Computed values

With r²SCAN+rVV10//rev-vdW-DF2, we obtain for the reaction Al(CH3)Cl2* → AlCl2* + CH3* on W(110) (remark: this method puts whole depositions too far uphill; a pose with a barely broken bond is lower) an energy change of the surface reaction, each species adsorbed on its own of -0.25 eV.